Calculated properties

compound	system	method	remark	result
substitutional Sn on an Zn site near the amorphous Al2O3/amorphous InGaZn4O7 interface	0.3 Å from interface 2 in a-Al2O3, coordinated by 3 O	DFT-HSE06	one site in one model	integrated spin density in charge state +2 0.00 Bohr magnetons; nearest-neighbour distance of the Sn atom (Sn–O), q = +2 2.015 angstrom; IAO charge of the Sn atom, charge state +2 1.80 e
a Si vacancy near the interface of pseudomorphic Si on Si0.75Ge0.25(001)	7.6 Å into the Si0.75Ge0.25 from interface 1, at a site bonded to 1 Ge + 3 Si	DFT-HSE06	one site in one model; a broken-symmetry spin state	integrated spin density in charge state 0 0.00 Bohr magnetons; shortest Si-Ge distance across the vacancy in charge state 0 2.92 angstrom; max. Hirshfeld spin per atom (Si, q = 0) -0.43 Bohr magnetons
nitrogen vacancy (V_N) close to the interface between amorphous Al2O3 and amorphous Si3N4	4.1 Å from interface 2 in a-Si3N4, coordinated by 2 Si	DFT-HSE06	one site in one model	integrated spin density in charge state -1 0.00 Bohr magnetons; closest Si–Si distance across the vacancy at charge -1 2.55 angstrom
V_O near the a-Al2O3/1L-MoS2 interface	3.7 Å from interface 1 in a-Al2O3, coordinated by 3 Al	HSE06+D3(BJ)	one site in one model	integrated spin density in charge state +1 1 Bohr magnetons; closest Al–Al distance across the vacancy at charge +1 3.23 angstrom; max. Hirshfeld spin per atom (Al, q = +1) 0.36 Bohr magnetons
O vacancy plus N close to the interface between HfO2 and the (0001) face of GaN	HfO2/GaN interface #1 (Ga-polar, (0001)), 0.8 Å on the amorphous HfO2 side	DFT-HSE06	one site in one model	integrated spin density in charge state -1 0.00 Bohr magnetons; nearest-neighbour distance of the N atom (N–Ga), q = -1 1.829 angstrom; IAO charge of the N atom, charge state -1 -0.90 e
regular O atom (as a self-trapping site) near the interface of amorphous HfO2 on amorphous SiO2	d = 0.6 Å from interface 2 into a-HfO2, first shell 1 Hf / 1 Si	DFT-HSE06	one site in one model	integrated spin density in charge state +1 1 Bohr magnetons; max. Hirshfeld spin per atom (O, q = +1) 0.73 Bohr magnetons
O vacancy with added N near the interface of SiO2 on the polar faces of Al0.25Ga0.75N	amorphous SiO2 on Al0.25Ga0.75N(0001) (metal polarity), interface 1, 1.0 Å into the SiO2	DFT-HSE06	one site in one model	integrated spin density in charge state 0 1 Bohr magnetons; nearest-neighbour distance of the N atom (N–Si), q = 0 1.705 angstrom; IAO charge of the N atom, charge state 0 -0.79 e; max. Hirshfeld spin per atom (N, q = 0) 0.75 Bohr magnetons
a Ga vacancy near the interface of pseudomorphic In0.5Ga0.5As on InP(001)	2.3 Å into the In0.5Ga0.5As from interface 1, at a site bonded to 4 As	DFT-HSE06	one site in one model; the defect moves or rebonds away from this site	integrated spin density in charge state +3 0.00 Bohr magnetons; closest As–As distance across the vacancy at charge +3 2.46 angstrom
interstitial O near the Si(001)/Si2N2O interface	4.4 Å from interface 1 in a-Si2N2O, bonded to 2 Si for q = 0 and to 3 Si for q = -2	DFT-HSE06	one site in one model	integrated spin density in charge state -2 0.00 Bohr magnetons; nearest-neighbour distance of the O atom (O–Si), q = -2 1.647 angstrom; IAO charge of the O atom, charge state -2 -0.85 e
an As vacancy near the interface of pseudomorphic In0.5Ga0.5P on GaAs(001)	7.7 Å into the GaAs from interface 1, at a site bonded to 4 Ga	DFT-HSE06	one site in one model	integrated spin density in charge state 0 1 Bohr magnetons; closest Ga–Ga distance across the vacancy at charge 0 2.89 angstrom; max. Hirshfeld spin per atom (Ga, q = 0) 0.32 Bohr magnetons
P-for-Si substitution at a Si dangling bond whose Si is back-bonded to two C and one N, near the nitrided SiO2/4H-SiC(11-20) interface	0.7 Å on the 4H-SiC side of interface 2	DFT-HSE06	one site in one model	integrated spin density in charge state +2 0.00 Bohr magnetons; nearest-neighbour distance of the P atom (P–N), q = +2 1.622 angstrom; IAO charge of the P atom, charge state +2 1.40 e
V_Ga near the interface of pseudomorphic Al0.5Ga0.5N on GaN(0001)	1.6 Å inside GaN from its N-polar (000-1) interface with Al0.5Ga0.5N (interface 2), bonded to 4 N	DFT-HSE06	one site in one model; the defect moves or rebonds away from this site	integrated spin density in charge state +3 0.00 Bohr magnetons; closest N–N distance across the vacancy at charge +3 1.26 angstrom
interstitial H near the Si(001)/HfSiO4 interface	6.8 Å into the amorphous HfSiO4 from interface 1, the upper (001) face of Si against HfSiO4, bonded to 1 O at charge +1, bonded to 1 Hf at charge -1	DFT-HSE06	one site in one model	integrated spin density in charge state -1 0.00 Bohr magnetons; nearest-neighbour distance of the H atom (H–Hf), q = -1 1.875 angstrom; IAO charge of the H atom, charge state -1 -0.39 e
Nb_Pd point defect in a free-standing Cairo-pentagonal PdSe2 monolayer	-	DFT-HSE06	such sites, shapes and spins missed their lab check	total spin moment, charge state -1 2 Bohr magnetons; dNN(Nb–Se), q = -1 2.37 angstrom; Nb Bader charge, charge state -1 1.54 e; total spin moment, charge state -2 1 Bohr magnetons; dNN(Nb–Se), q = -2 2.36 angstrom; Nb Bader charge, charge state -2 1.61 e
V_O + F near the interface of amorphous HfO2 on single-layer WS2	at a depth of 1.1 Å in amorphous HfO2 from interface 1	HSE06+D3(BJ)	one site in one model	integrated spin density in charge state +1 0.00 Bohr magnetons; nearest-neighbour distance of the F atom (F–Hf), q = +1 2.069 angstrom; IAO charge of the F atom, charge state +1 -0.50 e
H_i near the Al2O3/InP(001) interface with In termination	9.1 Å into the InP from interface 1, the upper cation-terminated (001) face of InP against Al2O3, bonded to 1 P at charge +1, bonded to 1 In at charge -1	DFT-HSE06	one site in one model; its depth differs with its charge	integrated spin density in charge state -1 0.00 Bohr magnetons; nearest-neighbour distance of the H atom (H–In), q = -1 2.002 angstrom; IAO charge of the H atom, charge state -1 -0.26 e